{"formula": "interstitial H near the interface of nitrided SiO2 on the polar faces of 4H-SiC", "case": "1.5 Å into the amorphous SiO2 from interface 1, the Si face, (0001), of 4H-SiC against nitrided SiO2, bonded to 1 C at charge +2, bonded to 1 C at charge -1", "xc": "HSE06", "remark": "one site in one model; this method missed its lab check", "A_iso(29Si) of the atom with the highest spin population, q = 0 [MHz]": -553.1}